Calculated properties

## Ca2ZnN2 (I4/mmm), Mn substituting for Zn (MnZn)
r²SCAN with HSE06 band edges results
remark: further charges may be stable
charge-state transition level (0/+) referenced to the VBM: 0.43 eV
charge-state transition level (0/+) under the CBM: 1.22 eV
charge-state transition level (-/0) referenced to the VBM: 1.20 eV
charge-state transition level (-/0) under the CBM: 0.45 eV

## double perovskite NiMnSc2O6 (111), top layer 3 O, then 2 O, from the bulk band edges
HSE06 hybrid DFT results
ionisation energy: 7.3 eV

## Sc5Ti3N8 (10-11) (R-3m), top layer half a plane of Sc2Ti2, then 4 N
r2SCAN meta-GGA results
average surface energy: 3.28 J/m2
mean tensile surface stress averaged over in-plane directions: -1.6 N/m

## HfSiO4 (I4_1/amd), Y-N pair (YHf–NO)
PBE0 results
remark: the host may rearrange around N_O–Y_Hf(+1)
complex binding energy (positive if bound) for N_O[2+] + Y_Hf[-] → (N_O-Y_Hf)[+]: 0.83 eV

## monoclinic Pt3Si (001), top layer 2 Pt, then Pt
r2SCAN meta-GGA results
electron work function: 5.1 eV

## Mg2CoRh5B2 (P4/mbm), Al in dilute solid solution
r2SCAN meta-GGA results
remark: it replaces Co; with a chemical potential of -0.5 eV for the replaced atom
ΔH_sol (elemental solute reference): -3.02 eV

## Zn2BeO3 (Imm2), Be monovacancy (VBe)
r²SCAN with HSE06 band edges results
remark: further charges may be stable
charge-state transition level (2-/-) referenced to the VBM: 1.84 eV
charge-state transition level (2-/-) under the CBM: 1.73 eV

## Ni3N (P6322), (0001) surface, ending in half a plane of N over 3 Ni
r2SCAN meta-GGA results
E_surf: 2.0 J/m2